First-principles data

formula  space group  method  volume [Å³/atom]
trigonal SnBiYO6  P321  r2SCAN+rVV10  13.4
orthorhombic Sc2Ba2Se5  Cmcm  r²SCAN  28.6
tetragonal Ba2Sb2Te5  I4/mmm  r²SCAN  35.5
orthorhombic RePaN3  Pnma  r²SCAN  11.8
SnGeO  P21/m  r2SCAN+rVV10  18.9
tetragonal Fe2CN  P-42m  r²SCAN  10.7
trigonal CuNi2C2  P-3m1  r²SCAN  10.3
tetragonal Li4SeO5  I4/m  r²SCAN  8.4